When a boron–silicon defect pair (B_N–Si_B) in h-boron nitride (at the measured lattice, charge 0, spin 1/2, about Cs symmetry, nucleus: N with 3 B at 1.43 to 1.46 Å, 2.73 Å from the atom with the most spin, mean of 2 alike) is calculated with DD-PBE0 on HSE06 geometries, the isotropic hyperfine parameter A_iso of ¹⁴N is -0.06 MHz, the dipolar hyperfine coupling T of ¹⁴N (A∥ = A_iso + 2T) is 0.82 MHz, the ¹⁴N nuclear quadrupole coupling constant is 0.48 MHz and the spin density integrated over the atom's Voronoi cell is 0.015 electrons.

When a beryllium–lithium defect pair (Be_Al–Li_Al) in wurtzite aluminum nitride (charge -1, spin 1, about C1 symmetry, nucleus: N with 3 Al at 1.89 to 1.90 Å and 1 Li at 2.30 Å, 3.44 Å from the atom with the most spin) is calculated with PBEsol on HSE06 geometries, the isotropic hyperfine parameter A_iso of ¹⁴N is 6.51 MHz, the dipolar hyperfine coupling T of ¹⁴N (A∥ = A_iso + 2T) is 12.0 MHz, the ¹⁴N nuclear quadrupole coupling constant is 3.61 MHz and the spin density integrated over the atom's Voronoi cell is 0.526 electrons.

We ran HSE on a boron–fluorine defect pair (B_Ga–Fᵢ) in wurtzite gallium nitride (P6₃mc) (charge 0, spin 1/2, about Cs symmetry, nucleus: N with 3 Ga at 1.90 to 1.92 Å and 1 F at 2.00 Å, with the most spin) and found that its isotropic hyperfine parameter A_iso of ¹⁴N is 35.6 MHz, its dipolar hyperfine coupling T of ¹⁴N (A∥ = A_iso + 2T) is 40.9 MHz, its ¹⁴N nuclear quadrupole coupling constant is 3.99 MHz, its quadrupolar asymmetry parameter η_Q is 0.08, its spin density integrated over the atom's Voronoi cell is 0.828 electrons and its s-orbital spin population in the atom's PAW sphere is 0.023 electrons.